Calculated properties

Q: What does HSE06@PBE give for monoclinic CaSn2CdO4 (calcium tin cadmium oxide) (Pm, monoclinic) (at 1.5 gigapascals)?
A: The calculated band-gap energy is 1.41 eV.

Q: What does HSE06@PBE give for trigonal Ga4Se3S (P3m1, trigonal)?
A: The calculated band-gap energy is 1.87 eV.